Computed values

Task: estimate the r2SCAN on r2SCAN+rVV10 geometries result for a Si atom (bonded to H and 3 N) of intact adsorbed SiH(NMe2)3 on clean C54 TiSi2(001) surface (coverage 0.64 per nm²) (remark: the thin slab distorts; the surface is metastable, as it has a lower form).
Answer: ground-state Bader charge of Si 2.99 e

Task: estimate the DFT-r2SCAN result for F on O's site next to N on O's site in HfSiO4 (space group I41/amd) (charge 0).
Answer: net Bader charge of one silicon atom located 1.1 Å from the centre of the defect 3.13 e, net Bader charge of one hafnium atom located 2.0 Å from the centre of the defect 2.69 e, mean QTAIM charge q(O) of 2 atoms 2.5 Å from the centre of the defect -1.48 e, mean QTAIM charge q(O) of 2 atoms 2.6 Å from the centre of the defect -1.48 e, net Bader charge of one oxygen atom located 3.0 Å from the centre of the defect -1.49 e and net Bader charge of one oxygen atom located 3.3 Å from the centre of the defect -1.47 e